With transition-state theory on optB88-vdW//r2SCAN+rVV10, we obtain for the reaction Ru(EtCp)2 → C14H17Ru* + H* (by C-H scission; Ru(EtCp)2 = bis(ethylcyclopentadienyl)ruthenium) on Cu (110), bare (1.08 nm² surface unit cell, gas-phase pressure of 10 Pa) (remark: r2SCAN+rVV10 missed its lab check on sticking probabilities; assumes that the H is carried off; crowded by its periodic images) a log10 of the net rate per site in s⁻¹ at 150 °C, ignoring competing reactions of 1.6, a log10 of the net rate per site in s⁻¹ at 250 °C, ignoring competing reactions of 1.2, a log10 of the net rate per site in s⁻¹ at 350 °C, ignoring competing reactions of 0.9 and a log10 of the net rate per site in s⁻¹ at 450 °C, ignoring competing reactions of 0.7. Calculations on the reaction Ru(acac)2(CO)2 → Ru(acac)2(CO)* + CO (Ru(acac)2(CO)2 = bis(acetylacetonato)dicarbonylruthenium) on amorphous TiO2 film surface with an areal OH density of 4.1/nm² (1.46 nm² surface unit cell, gas-phase pressure of 10 Pa) with transition-state theory on rev-vdW-DF2//r2SCAN+rVV10 (remark: this method missed its lab check on sticking probabilities; a lower, reacted state exists; one patch of a glass that a learned potential made; with estimated vibrations) yield a log10 of the net rate per site in s⁻¹ at 150 °C, ignoring competing reactions of -11.9, a log10 of the net rate per site in s⁻¹ at 250 °C, ignoring competing reactions of -10.2, a log10 of the net rate per site in s⁻¹ at 350 °C, ignoring competing reactions of -9.1 and a log10 of the net rate per site in s⁻¹ at 450 °C, ignoring competing reactions of -8.2. With transition-state theory on optB88-vdW//r2SCAN+rVV10, we obtain for the reaction SiH3Cl → SiH3* + Cl* (opening one of the surface's Si-Ge bonds) on Si0.5Ge0.5(100)-(2×1) slab with one Cl adsorbed on each atom of the surface dimers (1.22 nm² surface unit cell, gas-phase pressure of 10 Pa) (remark: r2SCAN+rVV10 missed its lab check on sticking probabilities; a lower path may exist; one random arrangement of the alloy; the product can fall back, so it assumes a further step that takes 1 s; with estimated vibrations) a log10 of the net rate per site in s⁻¹ at 150 °C, ignoring competing reactions of -24.9, a log10 of the net rate per site in s⁻¹ at 250 °C, ignoring competing reactions of -22.6, a log10 of the net rate per site in s⁻¹ at 350 °C, ignoring competing reactions of -21.0 and a log10 of the net rate per site in s⁻¹ at 450 °C, ignoring competing reactions of -19.9. With transition-state theory on ωB97M-V//r2SCAN+rVV10, we obtain for the reaction FC6H4NH2* → FC6H4NH2 at a full inhibitor layer of FC6H4NH2 (bound by FC6H4NH2 + OH* → C6H5NF* + H2O; 3.3 per nm²) on amorphous HfO2 with 6.7 OH per nm² (1.19 nm² cell) (remark: r2SCAN+rVV10 missed its lab check on layers' densities and losses; one patch of a glass that a learned potential made; the saddle may be that of another motion) a log10 of the net rate per site in s⁻¹ at 150 °C, ignoring competing reactions of 2.6, a log10 of the net rate per site in s⁻¹ at 250 °C, ignoring competing reactions of 5.5, a log10 of the net rate per site in s⁻¹ at 350 °C, ignoring competing reactions of 7.5 and a log10 of the net rate per site in s⁻¹ at 450 °C, ignoring competing reactions of 8.8.